Calculated properties

Task: estimate the PBEsol result for Cr incorporated on the Bi sublattice (Cr_{Bi}) in Bi2O2Se (space group No. 139) (1/10 substitution).
Answer: total magnetization of the cell 3 μB

Task: estimate the r2SCAN result for S incorporated on the O sublattice (S_{O}) in Sr3NiPbO6 (space group No. 167) (1/24 substitution).
Answer: total magnetization of the cell 8 μB and maximum local spin moment 1.628 μB